{"formula": "zincblende indium(III) phosphide", "case": "point defect C_In, charge state 0, 1 unpaired spin, C displaced from the lattice site", "xc": "HSE06", "distance r(C–P) to the 3 nearest P atoms adjacent to C or to its site before relaxation [Å]": 1.86, "C–P stretching force constant for the 3 nearest P atoms among the neighbors of C and of its initial site [eV/Å²]": 8.9, "C–P distance (4th nearest P among the neighbors of C and of its original site) [Å]": 3.13, "radial force constant for the 4th shortest C–P contact (counting P atoms neighbouring C or its unrelaxed site) [eV/Å²]": 0.1}
{"formula": "c-boron phosphide", "case": "point defect C_B, electrically neutral, paramagnetic with 1 unpaired e⁻", "xc": "r2SCAN", "C–P distance to the 4 nearest P neighbors [Å]": 1.94}